DFT results

crystal	system	functional	remark	result
am-Al2O3 with a surface OH concentration of 7.2 per nm²	I atom (bonded to Si) of intact adsorbed SiI4, coverage 0.90 per nm²	r2SCAN+rVV10	one small patch, and a learned potential made the glass; the surface is metastable, as it has a lower form; at best metastable, as a reacted form is lower	internuclear distance of the iodine-silicon bond 2.58 Å; Δz above the uppermost heavy atom of the adsorbate-free surface 3.6 Å
pristine NiAl(110)	I atom (bonded to Si; one of 3 alike) of intact adsorbed SiI4, coverage 1.08 per nm²	r2SCAN+rVV10	at best metastable, as a reacted form is lower	internuclear distance of the iodine-silicon bond 2.45 Å; Δz above the uppermost heavy atom of the adsorbate-free surface 3.7 Å
uncovered (111) face of iridium	I atom (bonded to Si, and to Ir of the surface; one of 2 alike) of intact adsorbed SiH2I2, coverage 0.98 per nm²	r2SCAN+rVV10	at best metastable, as a reacted form is lower	internuclear distance of the iodine-silicon bond 2.48 Å; length of the I-Ir bond to the substrate 2.72 Å; Δz above the uppermost heavy atom of the adsorbate-free surface 2.7 Å
gaseous diiodosilane (SiH2I2)	I atom (bonded to Si; one of 2 alike), isolated molecule	r2SCAN+rVV10	-	internuclear distance of the iodine-silicon bond 2.44 Å